Simulation summary

Within a learned potential (on structures that it relaxed and DFT didn't), Na3SbS4 [I-42m] (ion: Na, by: vacancy, directions: 1) is found to have a vacancy-mediated Na migration barrier (MLIP) of 0.05 eV.
NaZnPO4 [No. 63] (ion: Na, by: vacancy, directions: 1) was studied in a learned potential (on structures that it relaxed and DFT didn't), where its vacancy-mediated Na migration barrier (MLIP) equals 0.25 eV.
Within the learned potential PET-OMat (on structures that it relaxed and DFT didn't), Na2NiMnO4 [P2/c] (ion: Na, by: vacancy) is found to have a vacancy-mediated Na migration barrier (MLIP) of 0.85 eV.
Within a learned potential (on structures that it relaxed and DFT didn't), NaLaO2 [No. 141] (ion: Na, by: vacancy, directions: 1) is found to have a vacancy-mediated Na migration barrier (MLIP) of 0.58 eV.
Na2In2GeS6 [No. 122] (ion: Na, by: vacancy, directions: 1) was studied in a learned potential (on structures that it relaxed and DFT didn't), where its vacancy-mediated Na migration barrier (MLIP) equals 0.32 eV.